compound	space group	system	method	remark	result
ZB GaAs	-	vacancy–H complex (V$_{\mathrm{Ga}}$–H$_{\mathrm{i}}$), net spin 1 μB at charge -1 and 0 μB at charge -2	HSE	such energies were too low in their lab check	vertical emission energy for radiative electron capture at charge state -1 0.75 eV; optical ionization energy (vertical) for electron detrapping from charge -2 1.01 eV; classical (Franck-Condon) emission energy for radiative hole capture at charge -2 0.34 eV; vertical valence-band-to-defect transition energy, initial charge -1 0.60 eV
amorphous Ta2O5 with 4.7 OH per nm²	-	Al atom (in CH3Al; bonded to C, and to 3 O of the surface) of the adsorbed product of the step O-H* + O-AlMe2* → (O)2AlMe* + CH4 (earlier: AlMe3 monomer binds at O-H and loses Me as CH4), coverage 0.79 per nm²	HSE06 ΔSCF on r2SCAN+rVV10 geometries	its lab check passed, but had no case like this; one small patch, and a learned potential made the glass; the surface is metastable, as it has a lower form; its calibration, in a metal, may not carry over; the product may have lower forms	Al 2p3/2 BE (vs. E$_{vac}$ of the adsorbate-free surface, one-point calibration to experiment) 78.48 eV
initially bare rutile GeO2(110), after replacing 5.6 O per nm² by 2 Cl each	-	1.07 nm² cell	r2SCAN+rVV10	a rebuilt layer, which a real surface needn't reach; sensitive to the slab's thickness	modification-induced vacuum level shift, measured against the potential deep inside the slab -0.72 eV
bare, unpassivated (110) InAs	-	surface In atom (bonded to 3 As, and to Cl of the adsorbate; 0.3 Å below the adsorbate-free surface's top heavy atom) beside the adsorbed product of the step HfCl4 → HfCl3* + Cl*, coverage 0.64 per nm²	HSE06 ΔSCF on r2SCAN+rVV10 geometries	its lab check passed, but had no case like this; the product may have lower forms	E$_{B}$(In 3d5/2) − E$_{B}$(substrate In 3d5/2) 0.11 eV
Ru	P63/mmc	Cl-Cl pair (Cl off-centre on a vacant Ru site), 96-site supercell, 4.21 Å apart, on lattice sites 4.27 Å apart, sharing no host neighbours, each Cl beside 3 Ru	RPBE on rescaled r2SCAN geometries	the same calculation in r2SCAN missed its lab check on indium's pairs in Cu and Ag; may include binding to the vacancy beside Cl	E$_{b}$ (positive if bound) 0.038 eV
amorphous In-Ga mixed oxide with a molar In-to-Ga ratio of 1:2	-	Ga atom (with a share of the trapped electrons; neighbours O at 1.85, 1.93 and 2.02 Å; nearest metal Ga at 2.47 Å; 1.75 Å from the defect) at an O vacancy holding one H (charge -1; as H on metal; the missing O was bonded to 2 Ga; nearest metals Ga at 1.4 Å, Ga at 1.7 Å, Ga at 2.6 Å, In at 2.9 Å and In at 3.5 Å)	r²SCAN	not checked against measurements; a learned potential made the glass; metals trap two of the electrons, and in HSE06 such forms are almost never as stable as charge +1; without the cell's charged background, about 0.2 eV higher per unit of positive charge; with the core hole its sign may differ	initial-state gallium 1s core-electron binding energy minus its mean value in the film without defects -0.04 eV; change in the atom's initial-state Ga 1s binding energy on introducing the defect -0.18 eV
SiH$_{3}$CH$_{3}$(a) → SiH$_{2}$CH$_{3}$(a) + H(a) on Si-terminated NbSi$_{2}$(10$\bar{1}$2) predosed to a coverage of 5.2 I atoms/nm²	-	1.53 nm² cell	harmonic transition-state theory on rev-vdW-DF2	this method missed its lab check on clean surfaces' barriers; the surface itself rearranges; the layer rearranges into a higher form than its reference, and a lower one may exist; any barrier to entering the layer is left out	log10 of the reactive uptake coefficient at 300 °C, excluding site blocking by the layer -0.7
amorphous In-Ga oxide (In:Ga = 1:5)	-	O atom (bonded to 1 In and 2 Ga; 2.96 Å from the defect) at interstitial H (charge -1; as a hydroxyl; nearest metals Ga at 2.3 Å, Ga at 2.8 Å, Ga at 2.8 Å, Ga at 2.8 Å and Ga at 3.2 Å)	HSE06 on r2SCAN geometries	such values missed their lab check; a learned potential made the glass; the structure isn't a minimum in HSE06; metals trap two of the electrons, and in HSE06 such forms are almost never as stable as charge +1	¹⁷O quadrupole coupling C_Q (eQV_zz/h) 5.50 MHz
amorphous phase of In-Ga-Zn-O with 3:2:1 cation stoichiometry	-	O atom (bonded to 2 In and 1 Ga; 3.30 Å from the defect) at an O vacancy holding two H (charge 0; as two H on metals; the missing O was bonded to 1 In, 1 Ga and 1 Zn; nearest metals Ga at 1.8 Å, Zn at 1.9 Å, In at 2.2 Å, Ga at 3.2 Å and Ga at 3.5 Å)	r²SCAN	not checked against measurements; a learned potential made the glass; with the core hole its sign may differ	initial-state oxygen 1s core-electron binding energy minus its mean value in the film without defects 0.09 eV; change in the atom's initial-state O 1s binding energy on introducing the defect 0.22 eV
SiH$_{2}$I$_{2}$* → SiHI$_{2}$* + H* on Co/Si-terminated CoSi(100) with 3.2 Me-amd per nm²	-	1.56 nm² cell, Me-amd: N,N'-dimethylacetamidinate	harmonic transition-state theory on RPBE//rev-vdW-DF2	the layer has a lower arrangement that the search missed; the barrier may be too low, as DFT didn't follow the whole path; any barrier to entering the layer is left out	log10 of the reactive uptake coefficient at 300 °C, excluding site blocking by the layer -26.2
InN (P63mc) with Se on 2.78% of the N sites (8.9×10²⁰ cm⁻³)	-	periodic array of neutral dopants, at the undoped r2SCAN lattice, no spin-orbit coupling	HSE06 on r2SCAN geometries	not checked against measurements	free-electron count per dopant 1; calculated E$_{C}$ − E$_{V}$ of the undoped host 0.660 eV
corundum (Al$_{2}$O$_{3}$)	-	C–vacancy complex (CO–VO), net spin 0 μB at charge 0 and 1 μB at charge -1	r²SCAN	-	generalized coordinate change ΔQ, charge states 0/-1 1.98 amu^½ Å; maximum ionic displacement between the 0 and -1 charge states 0.21 Å
reaction of the F⁻ anion with GeH$_{2}$(SiH$_{3}$)–SiH$_{3}$ (model compound for SiGe) that cleaves the Ge–Si linkage in water	-	no further explicit waters, etchant at 1 mol/L, direct path with no adduct	ωB97M-V/C-PCM//B3LYP-D4	this method missed its lab check; rough, as its top isn't a saddle; with so few waters the barrier may be far off; ωB97M-V's barriers for Ge and SiGe are far above those from measured etch rates	activation free energy at 25 °C (largest rise from the reactants or any earlier minimum) 97.2 kJ/mol; log10 k (Eyring, per bond, k in s⁻¹, 25 °C, 1 M etchant) -4.2
monoclinic ZrO2	P21/c	Ga on Zr's site next to N on O's site, charge +4, at a 3-fold site of O, C1 symmetry, local vibrational mode: the highest of 3, mainly a stretch of O-N	r²SCAN	its lab check passed, but had no case like this; the structure may be metastable in r2SCAN	harm. freq. 1455 cm-1; harmonic LVM frequency (defect nitrogen as ¹⁵N instead of ¹⁴N) 1428 cm-1; ω$_{harm}$ (¹⁶O→¹⁸O, one O at 1.23 Å from defect N) 1421 cm-1
fluorinated monoclinic HfO2(-111), with 18.3 F per nm²	-	reaction Hf(tfac)3* + F* + Htfac(g) → Hf(tfac)4* + HF(g) (tfac = trifluoroacetylacetonate) at a top Hf atom (originally bonded to 6 F; already out on the surface, 6.3 Å from its lattice site), in a rebuilt form of the surface, 1.31 nm² cell	rev-vdW-DF2//r2SCAN+rVV10	not checked against measurements; a state may be metastable; crowded by its periodic images; includes a rearrangement of the surface; the surface has many rebuilt forms, and lower ones may exist; the surface is metastable, as it has a lower form	ligand-uptake reaction energy 0.09 eV
reaction Mo(PhEt)2* → Mo(cyclo[C(CHCH3)CHCHCHCHCH])(PhEt)* + H* on Mo(110) precovered with 9.1 CO per nm²	-	1.75 nm² cell, PhEt: ethylbenzene	RPBE//rev-vdW-DF2	it binds differently on the clean surface	difference in gas-referenced transition-state energy between the covered and clean surfaces (covered − clean) 1.86 eV
[Ce(C$_{7}$H$_{3}$NO$_{4}$)(H$_{2}$O)$_{6}$]⁺ dissolved in water	-	capped square antiprismatic, doublet, ligand bound by 2 carboxyl O and 1 ring N; ligand, in any protonation state: dipicolinate	B3LYP-D4/C-PCM with no outer waters	-	highest normal-mode frequency (harmonic) 3842 cm-1
In-doped Ir Σ5 (210)[001] symmetric tilt grain boundary (fcc)	-	one solute atom per 0.83 nm²	RPBE	only its sign in r2SCAN was checked against measurements; the fracture surfaces are metastable	solute-induced change in the work of separation per solute atom in the Rice-Wang model, lowest-energy site on either fracture surface (negative = embrittling) -1.57 eV
amorphous In-Ga mixed oxide with a molar In-to-Ga ratio of 1:1	-	In atom (neighbours O at 2.12, 2.15, 2.19, 2.20 and 2.39 Å; H at 1.80 Å; nearest metal In at 3.27 Å; 1.8 Å from the defect) at interstitial H (charge -1; as H on metal; nearest metals In at 1.8 Å, In at 2.1 Å, In at 3.1 Å, Ga at 3.3 Å and Ga at 3.3 Å)	r2SCAN ΔSCF	not checked against measurements; a learned potential made the glass; usually not the lowest form at this charge; includes a lasting rearrangement of the glass; without the cell's charged background, about 0.2 eV higher per unit of positive charge	core-electron binding energy shift ΔCEBE of In 3d from the In mean in the defect-free film -0.37 eV
short-circuited metal-insulator-metal stack (metal: Mo(110), insulator: wurtzite Al$_{0.67}$Sc$_{0.33}$N(0001))	-	8 cation planes thick, ordered alloy with zigzag chains of the rarer cation, bcc Mo strained to fit the film, single domain, with 1/3 F added for each outermost cation at its top interface, polarized toward the top interface	LDA on r2SCAN+rVV10 geometries	not checked against measurements; includes any change in the interface's reconstruction	energy change from the stoichiometric interface (relative to F2 at 0 K, uncorrected) -3.91 eV per F added
α-quartz SiO$_{2}$(10$\bar{1}$0) with 7.6 × 10¹⁴ vicinal silanols cm⁻²	-	etch step (*O)3Si(OH) + HF(g) + H2O(g) → (*O)2SiF(OH) + *OH + H2O(g) (HF breaking the Si-O back bond, with H2O as the proton's relay), 1.31 nm² cell	HSE06-D3(BJ)//r2SCAN+rVV10	r2SCAN+rVV10 missed its lab check on barriers; a higher saddle may lie on the way	forward barrier from the adsorbed state 2.14 eV; ΔE$_{TS}$ vs. isolated reactants 0.79 eV; energy barrier for the back reaction from the adsorbed product complex 0.88 eV
amorphous Si$_{3}$N$_{4}$ surface with F and NH densities of 4.3 and 4.3 nm⁻², respectively	-	intact adsorbed aniline, coverage 0.86 per nm²	r2SCAN on r2SCAN+rVV10 geometries	one small patch, and a learned potential made the glass; the surface is metastable, as it has a lower form	adsorbate-induced VL shift vs. the surface before adsorption -0.63 eV
amorphous Ga-Zn mixed oxide with a molar Ga-to-Zn ratio of 1:2	-	O atom (bonded to 2 Ga and 1 Zn; 3.54 Å from the defect) at interstitial H (charge -1; as a hydroxyl; nearest metals Zn at 2.5 Å, Zn at 2.6 Å, Ga at 2.7 Å, Zn at 2.7 Å and Ga at 2.7 Å)	r²SCAN	not checked against measurements; a learned potential made the glass; metals trap two of the electrons, and in HSE06 such forms are almost never as stable as charge +1; includes a lasting rearrangement of the glass; without the cell's charged background, about 0.2 eV higher per unit of positive charge; with the core hole its sign may differ	initial-state oxygen 1s core-electron binding energy minus its mean value in the film without defects -0.06 eV; change in the atom's initial-state O 1s binding energy on introducing the defect -0.33 eV
amorphous phase of In-Ga-Zn-O with 1:4:1 cation stoichiometry	-	Zn atom (bonded to 4 O; 3.86 Å from the defect) at an O vacancy (charge +2; the missing O was bonded to 2 Ga and 1 Zn; nearest metals Zn at 2.0 Å, Ga at 2.3 Å, Ga at 2.6 Å, In at 3.0 Å and Ga at 3.7 Å)	r²SCAN	not checked against measurements; a learned potential made the glass; includes a lasting rearrangement of the glass; without the cell's charged background, about 0.2 eV higher per unit of positive charge; with the core hole its sign may differ	initial-state zinc 1s core-electron binding energy minus its mean value in the film without defects -0.43 eV; change in the atom's initial-state Zn 1s binding energy on introducing the defect -0.12 eV